Computed values

We ran PBEsol on NiAu<sub>3</sub>Al<sub>8</sub> [Pm-3m] (remark: doubtful; without LO-TO splitting) and found that its top optical phonon is 319 cm-1.

We ran r2SCAN on ZnCd<sub>5</sub>S<sub>4</sub>Te<sub>2</sub> [P1] (remark: without LO-TO splitting) and found that its top optical phonon is 287 cm-1.

When PtAu<sub>2</sub> [C2/m] (-2.4% [100] uniaxial strain) is calculated with CHGNet 0.3.0 (machine-learned potential) (remark: without LO-TO splitting), the top optical phonon is 117 cm-1.

When HgZn<sub>5</sub>S<sub>4</sub>Te<sub>2</sub> [R3] (strained +4.5% in shear between [11-20] and [0001]) is calculated with PET-OMAD-S (machine-learned potential) (remark: without LO-TO splitting), the top optical phonon is 317 cm-1.

We ran rigid-ion Morse (force field) on CuAlSn<sub>2</sub>O<sub>6</sub> [R3] (under an applied pressure of 4 GPa) (remark: without LO-TO splitting) and found that its top optical phonon is 837 cm-1.

We ran PBEsol on SrSnZnSb2 [Cmc21] (on the lattice of BaSnZnSb2) (remark: without LO-TO splitting) and found that its top optical phonon is 145 cm-1.

We ran PBEsol on RbC [P-62m] (on the lattice of CsC) (remark: without LO-TO splitting) and found that its top optical phonon is 1818 cm-1.

When In2GaP2As [P3m1] is calculated with r2SCAN (remark: without LO-TO splitting), the top optical phonon is 337 cm-1.